Simulation summary

When H_i in Cs3BiO [#8] is calculated with r2SCAN+rVV10, against HSE06's band edges, the donor ionization energy is 0.77 eV, the E_A − E_V is 0.30 eV, the ionisation energy of the defect's deepest level with respect to the closer band edge is 0.30 eV and the formation energy of H_i⁺ at the VBM is 0.48 eV.
We ran r2SCAN+rVV10, against HSE06's band edges on H_i in BaYAuTe3 [#63] and found that its donor ionization energy is 0.62 eV, its E_A − E_V is 0.56 eV, its ionisation energy of the defect's deepest level with respect to the closer band edge is 0.56 eV and its formation energy of H_i⁺ at the VBM is 1.37 eV.